Calculated properties

With r2SCAN, we obtain for InGeSbO6 [P312, #149] (temperature: 300, carriers: electrons, doping: 19) an electron mobility μe at 300 K along the second-highest-mobility axis (AMSET) of 198 cm²/(V s), a ratio of POP to total scattering rate for electrons in the pristine crystal at T = 300 K of 96 %, an electron POP scattering rate at 300 K (undoped crystal) of 35.4 per ps, an AMSET carrier mobility at an n-type doping level of 10¹⁹ cm⁻³ and T = 300 K of 160 cm²/(V s), an electrical conductivity at an electron concentration of 10¹⁹ cm⁻³ and 300 K (AMSET) of 257 S/cm and a peak n-type ZT at 300 K with an assumed lattice thermal conductivity of 0.09.
With r2SCAN, we obtain for ilmenite-type CaSnO3 (temperature: 300, carriers: electrons, doping: 19) an electron mobility μe at 300 K along the second-highest-mobility axis (AMSET) of 125 cm²/(V s), a ratio of POP to total scattering rate for electrons in the pristine crystal at T = 300 K of 96 %, an electron POP scattering rate at 300 K (undoped crystal) of 36.1 per ps, an AMSET carrier mobility at an n-type doping level of 10¹⁹ cm⁻³ and T = 300 K of 88 cm²/(V s), an electrical conductivity at an electron concentration of 10¹⁹ cm⁻³ and 300 K (AMSET) of 141 S/cm and a peak n-type ZT at 300 K with an assumed lattice thermal conductivity of 0.09.
Calculations on KLiO (potassium lithium oxide) [Cmce, #64] (temperature: 300, carriers: electrons, doping: 19) with r2SCAN yield an electron mobility μe at 300 K along the second-highest-mobility axis (AMSET) of 20 cm²/(V s), a ratio of POP to total scattering rate for electrons in the pristine crystal at T = 300 K of 95 %, an electron POP scattering rate at 300 K (undoped crystal) of 162.6 per ps, an AMSET carrier mobility at an n-type doping level of 10¹⁹ cm⁻³ and T = 300 K of 36 cm²/(V s), an electrical conductivity at an electron concentration of 10¹⁹ cm⁻³ and 300 K (AMSET) of 58 S/cm and a peak n-type ZT at 300 K with an assumed lattice thermal conductivity of 0.07.
Calculations on calcite-type InBO3 [R-3c, #167] (temperature: 300, carriers: electrons, doping: 19) with r2SCAN yield an electron mobility μe at 300 K along the second-highest-mobility axis (AMSET) of 50 cm²/(V s), a ratio of POP to total scattering rate for electrons in the pristine crystal at T = 300 K of 96 %, an AMSET carrier mobility at an n-type doping level of 10¹⁹ cm⁻³ and T = 300 K of 52 cm²/(V s), an electrical conductivity at an electron concentration of 10¹⁹ cm⁻³ and 300 K (AMSET) of 83 S/cm, a peak n-type ZT at 300 K with an assumed lattice thermal conductivity of 0.09 and an electron DP constant of 9.5 eV.
Calculations on BaAl2Te4 (barium aluminum telluride) [I422, #97] (temperature: 300, carriers: electrons, doping: 19) with r2SCAN yield an electron mobility μe at 300 K along the second-highest-mobility axis (AMSET) of 61 cm²/(V s), a ratio of POP to total scattering rate for electrons in the pristine crystal at T = 300 K of 100 %, an AMSET carrier mobility at an n-type doping level of 10¹⁹ cm⁻³ and T = 300 K of 120 cm²/(V s), an electrical conductivity at an electron concentration of 10¹⁹ cm⁻³ and 300 K (AMSET) of 193 S/cm, a peak n-type ZT at 300 K with an assumed lattice thermal conductivity of 0.17 and an electron DP constant of 1.0 eV.
With r2SCAN, we obtain for BaSrS2 (barium strontium sulfide) [R-3m, #166] (temperature: 300, carriers: electrons, doping: 19) an electron mobility μe at 300 K along the second-highest-mobility axis (AMSET) of 28 cm²/(V s), a ratio of POP to total scattering rate for electrons in the pristine crystal at T = 300 K of 98 %, an electron POP scattering rate at 300 K (undoped crystal) of 142.7 per ps, an AMSET carrier mobility at an n-type doping level of 10¹⁹ cm⁻³ and T = 300 K of 57 cm²/(V s), an electrical conductivity at an electron concentration of 10¹⁹ cm⁻³ and 300 K (AMSET) of 91 S/cm and a peak n-type ZT at 300 K with an assumed lattice thermal conductivity of 0.38.
With r2SCAN, we obtain for KScO2 (potassium scandium oxide) [P6_3/mmc, #194] (temperature: 300, carriers: electrons, doping: 19) an electron mobility μe at 300 K along the second-highest-mobility axis (AMSET) of 34 cm²/(V s), a ratio of POP to total scattering rate for electrons in the pristine crystal at T = 300 K of 98 %, an electron POP scattering rate at 300 K (undoped crystal) of 58.4 per ps, an AMSET carrier mobility at an n-type doping level of 10¹⁹ cm⁻³ and T = 300 K of 36 cm²/(V s), an electrical conductivity at an electron concentration of 10¹⁹ cm⁻³ and 300 K (AMSET) of 58 S/cm and an electron DP constant of 1.8 eV.